formula & space group & method & result \\
\hline
NbRuCoIr & F$\bar{4}$3m & r²SCAN & E$_f$ 0.0 eV/atom \\
Co$_2$NiAl$_3$ & P3m1 & v2-sregTM & computed band-gap energy 0.0 eV \\
Sc12AlSn3 & P4/mmm & BEEF-vdW & volume 23 Å^3/atom \\
Zn4SeSTe2 & C2 & r2SCANh & computed band-gap energy 2.4 eV \\
MgBeCd4Se6 & P3m1 & SevenNet-0 (machine-learned potential) & E$_f$ -0.7 eV/atom \\
CaPb2Hf3O9 & Cmmm & mBEEF & computed smallest valence-to-conduction band gap at the same k-point 3.626 eV \\
Mg$_2$Zn$_2$SeTe$_3$ & P$\bar{4}$m2 & G0W0+BSE & optical reflectivity at a wavelength of 589 nm 21.31 %; refractive index at 589 nm 2.715 \\
MnFe$_2$Ni$_5$ & Cmmm & LDA (VWN) & total magnetic moment per atom 1.3 μB per atom \\